Within DFT-LDA, VTa2Si2 (P4/mbm) is found to have a D(E) averaged from about 0.2 eV below to about 0.2 eV above EF of 0.735 states/eV per atom.